Calculated properties

Experimentally, unstrained GaSe (hexagonal, P63/mmc) has a hole mass of 0.2 m_e (along c). At the PBEsol+D3(BJ) level, beta-GaSe (biaxially strained by -2.4% in the (0001) plane) shows a hole effective mass m_h* harmonically averaged over directions of 0.259 mₑ.
According to PBEsol, Ba₃W₂O₉ in R3̄c, #167 has a hole effective mass m_h* harmonically averaged over directions of 3.211 mₑ.
According to mBJ, Al₂ZrO₅ in Cmcm, #63 has a hole effective mass m_h* harmonically averaged over directions of 1.458 mₑ.
At the LDA level, TiPBr in P3m1, #156 (remark: doubtful) shows a hole effective mass m_h* harmonically averaged over directions of 1.824 mₑ.
According to LDA, ordered Ga₀.₅Al₁.₅BAs₃ in Cm, #8 (biaxially strained by -1.5% in the (001) plane) has a hole effective mass m_h* harmonically averaged over directions of 0.209 mₑ.
At the PBE level, CSi5N8 in I-4 (remark: doubtful) shows a hole effective mass m_h* harmonically averaged over directions of 1.436 mₑ.
According to PBE, CdMnTe₂ in Cm, #8 (+3% axial strain along [100] at fixed cross-section) (remark: doubtful) has a hole effective mass m_h* harmonically averaged over directions of 0.303 mₑ.
As measured, SiC (α, hexagonal, P63mc) at ambient pressure has a hole mass of 1 m_e. At the GFN1-xTB (tight binding) level, 10H-SiC in P3m1, #156 (under 5 GPa) shows a hole effective mass m_h* harmonically averaged over directions of 1.047 mₑ.
According to r²SCAN+rVV10, GaBNP in P6̄m2, #187 (biaxially strained by +1% in the (0001) plane) has a hole effective mass m_h* harmonically averaged over directions of 0.278 mₑ.
According to PBEsol, Sr2BiNbO6 in Pmm2 (at 12 GPa) (remark: doubtful: the gap is so narrow that the bands may be inverted) has a hole effective mass m_h* harmonically averaged over directions of 0.387 mₑ.
According to revPBE+D3(BJ), Mg₅ZnO₆ in C2/m, #12 (biaxially strained by -1.5% in the (010) plane) (remark: doubtful) has a hole effective mass m_h* harmonically averaged over directions of 2.154 mₑ.
At the PBE level, Ca₅ZnO₆ in P3̄m1, #164 shows a hole effective mass m_h* harmonically averaged over directions of 0.919 mₑ.